Computed values

PET-OMat-S (machine-learned potential) gives ZnCo$_3$Mn$_5$Nb$_3$ in P3m1, No. 156 a heat of formation of -0.1 eV per atom.

MACE-MPA-0 (machine-learned potential) predicts that NbCrN$_2$ in Cm, No. 8 has a heat of formation of -0.7 eV per atom.

MS1 gives Al$_2$Zn$_2$SiGeO$_8$F$_2$ in C2, No. 5 a heat of formation of -2.4 eV per atom.

AM05 gives Al$_2$TiLaO$_6$ in P4/mmm, No. 123 (remark: doubtful: it includes the strain energy of another functional's geometry) a heat of formation of -2.9 eV per atom.

PBEsol predicts that CuCo$_4$ in R$\bar{3}$m, No. 166 has a heat of formation of 0.1 eV per atom.

PBEsol predicts that Na2O in R-3m has a heat of formation of -1.1 eV per atom. Measurements on Na2O (Fm-3m) find a formation enthalpy of -415.9 kJ/mol (298 K).

HSE06 gives Bi$_3$RbCs in Fmmm, No. 69 (remark: doubtful: it includes the strain energy of another functional's geometry) a heat of formation of -0.3 eV per atom.

PBEsol predicts that Co2Pd2SbAs in P4mm has a heat of formation of -0.3 eV per atom.

PBEsol gives Cu4SSe4Sr4Te in No. 2 a heat of formation of -1.1 eV per atom.

LDA predicts that NbLiCl$_6$ in R$\bar{3}$, No. 148 (remark: doubtful: it includes the strain energy of another functional's geometry) has a heat of formation of -1.6 eV per atom.

r²SCAN predicts that Tl$_2$Pd$_3$SeS in R3m, No. 160 has a heat of formation of -0.4 eV per atom.

r²SCAN predicts that Ir3Ge4 in R-3m has a heat of formation of -0.3 eV per atom.